First-principles data

| Compound | Symmetry | Case | Method | Result |
|---|---|---|---|---|
| Zr6IrAs2 | P-62m | 193Ir Mössbauer spectrum | r²SCAN | QS(Ir) 6.43 mm/s; Ir-site Vzz 41.7 ×10²¹ V/m²; quadrupole asymmetry parameter for iridium 0.00 |
| MgPtAuZn | I-4m2 | 197Au Mössbauer effect | r²SCAN | QS(Au) 1.85 mm/s; Au-site Vzz 17.5 ×10²¹ V/m²; quadrupole asymmetry parameter for gold 0.00 |
| C5H9AuBr3N | Pnma | 197Au Mössbauer effect | r²SCAN+rVV10 | QS(Au) -2.36 mm/s; Au-site Vzz -21.5 ×10²¹ V/m²; quadrupole asymmetry parameter for gold 0.46 |
| KIrCl4 | C2/c | 193Ir Mössbauer effect | r²SCAN+rVV10 | QS(Ir) 1.51 mm/s; Ir-site Vzz 9.78 ×10²¹ V/m²; quadrupole asymmetry parameter for iridium 0.06 |
| AuAlTe2 | P-1 | 197Au Mössbauer effect | r²SCAN+rVV10 | QS(Au) -0.22 mm/s; Au-site Vzz -2.06 ×10²¹ V/m²; quadrupole asymmetry parameter for gold 0.39 |
| Sc8PtAu2 | C2/m | 197Au Mössbauer effect | r²SCAN | QS(Au) -2.03 mm/s; Au-site Vzz -18.7 ×10²¹ V/m²; quadrupole asymmetry parameter for gold 0.36 |
| Ca3Au2Sn4 | C2/m | 197Au Mössbauer effect | r²SCAN | QS(Au) 2.47 mm/s; Au-site Vzz 22.7 ×10²¹ V/m²; quadrupole asymmetry parameter for gold 0.38 |
| SrRhAuGa2 | P4/nmm | 197Au Mössbauer effect | r²SCAN | QS(Au) -0.61 mm/s; Au-site Vzz -5.74 ×10²¹ V/m²; quadrupole asymmetry parameter for gold 0.00 |
| AgAu3S2 | R-3m | 197Au Mössbauer effect | r²SCAN+rVV10 | QS(Au) -5.02 mm/s; Au-site Vzz -47.3 ×10²¹ V/m²; quadrupole asymmetry parameter for gold 0.04 |
| Ni2IrPd | Pmmm | 193Ir Mössbauer effect | r²SCAN | QS(Ir) 1.13 mm/s; Ir-site Vzz 7.30 ×10²¹ V/m²; quadrupole asymmetry parameter for iridium 0.00 |
| AuGeP | C2 | 197Au Mössbauer effect | r²SCAN | QS(Au) 5.28 mm/s; Au-site Vzz 49.7 ×10²¹ V/m²; quadrupole asymmetry parameter for gold 0.10 |
| Ti6Ru5Ir | Immm | 193Ir Mössbauer effect | r²SCAN | QS(Ir) 0.60 mm/s; Ir-site Vzz 3.85 ×10²¹ V/m²; quadrupole asymmetry parameter for iridium 0.14 |
| CsPuIrO6 | C2/m | 193Ir Mössbauer effect | r²SCAN | QS(Ir) -2.13 mm/s; Ir-site Vzz -13.1 ×10²¹ V/m²; quadrupole asymmetry parameter for iridium 0.58 |
| Ni4IrCu | C2/m | 193Ir Mössbauer spectrum | r²SCAN | QS(Ir) -0.30 mm/s; Ir-site Vzz -1.83 ×10²¹ V/m²; quadrupole asymmetry parameter for iridium 0.67 |
| LaNiAu2 | Cmcm | 197Au Mössbauer effect | r²SCAN | QS(Au) -0.77 mm/s; Au-site Vzz -7.12 ×10²¹ V/m²; quadrupole asymmetry parameter for gold 0.35 |
| VRhPdAu | P4mm | 197Au Mössbauer effect | r²SCAN | QS(Au) 0.49 mm/s; Au-site Vzz 4.66 ×10²¹ V/m²; quadrupole asymmetry parameter for gold 0.00 |
| BaAu2In | P63/mmc | 197Au Mössbauer effect | r²SCAN | QS(Au) 2.68 mm/s; Au-site Vzz 25.2 ×10²¹ V/m²; quadrupole asymmetry parameter for gold 0.00 |
| Au4SnSb | F-43m | 197Au Mössbauer spectrum | r²SCAN | QS(Au) -2.92 mm/s; Au-site Vzz -27.5 ×10²¹ V/m²; quadrupole asymmetry parameter for gold 0.00 |
| Co3Ir | Pnma | 193Ir Mössbauer effect | r²SCAN | QS(Ir) -0.22 mm/s; Ir-site Vzz -1.41 ×10²¹ V/m²; quadrupole asymmetry parameter for iridium 0.42 |
| CaAgAu2 | Cmcm | 197Au Mössbauer effect | r²SCAN | QS(Au) 0.95 mm/s; Au-site Vzz 8.97 ×10²¹ V/m²; quadrupole asymmetry parameter for gold 0.04 |
| Ir4SiP | P4/mmm | 193Ir Mössbauer spectrum | r²SCAN | QS(Ir) 0.49 mm/s; Ir-site Vzz 2.77 ×10²¹ V/m²; quadrupole asymmetry parameter for iridium 0.96 |
| Pt2IrTe6 | C2/m | 193Ir Mössbauer effect | r²SCAN+rVV10 | QS(Ir) 1.82 mm/s; Ir-site Vzz 11.8 ×10²¹ V/m²; quadrupole asymmetry parameter for iridium 0.07 |
| Cu14AuGa | Amm2 | 197Au Mössbauer effect | r²SCAN | QS(Au) -0.93 mm/s; Au-site Vzz -8.21 ×10²¹ V/m²; quadrupole asymmetry parameter for gold 0.67 |
| V6IrGa | Amm2 | 193Ir Mössbauer effect | r²SCAN | QS(Ir) -1.54 mm/s; Ir-site Vzz -9.94 ×10²¹ V/m²; quadrupole asymmetry parameter for iridium 0.16 |
| Cu8AuSe6 | R-3 | 197Au Mössbauer effect | r²SCAN | QS(Au) -0.08 mm/s; Au-site Vzz -0.72 ×10²¹ V/m²; quadrupole asymmetry parameter for gold 0.00 |
| Pt2CuAu | C2/m | 197Au Mössbauer effect | r²SCAN | QS(Au) -0.98 mm/s; Au-site Vzz -8.14 ×10²¹ V/m²; quadrupole asymmetry parameter for gold 0.93 |
| Ca4PdAu | P4/mmm | 197Au Mössbauer effect | r²SCAN | QS(Au) -0.36 mm/s; Au-site Vzz -3.37 ×10²¹ V/m²; quadrupole asymmetry parameter for gold 0.00 |
| Sr3Sn2 | P4/mbm | 119Sn Mössbauer effect | r²SCAN | QS(Sn) 1.33 mm/s; Sn-site Vzz -14.7 ×10²¹ V/m²; quadrupole asymmetry parameter for tin 0.76 |
| RhAu2Bi8 | C2/m | 197Au Mössbauer effect | r²SCAN+rVV10 | QS(Au) -1.50 mm/s; Au-site Vzz -13.9 ×10²¹ V/m²; quadrupole asymmetry parameter for gold 0.33 |
| La2IrSn2 | C2/m | 193Ir Mössbauer spectrum | r²SCAN | QS(Ir) 2.40 mm/s; Ir-site Vzz 15.5 ×10²¹ V/m²; quadrupole asymmetry parameter for iridium 0.12 |
| Cs4IrO4 | C2/m | 193Ir Mössbauer effect | r²SCAN | QS(Ir) 8.17 mm/s; Ir-site Vzz 53.0 ×10²¹ V/m²; quadrupole asymmetry parameter for iridium 0.00 |
| La6IrPd5 | Immm | 193Ir Mössbauer effect | r²SCAN | QS(Ir) -0.25 mm/s; Ir-site Vzz -1.64 ×10²¹ V/m²; quadrupole asymmetry parameter for iridium 0.01 |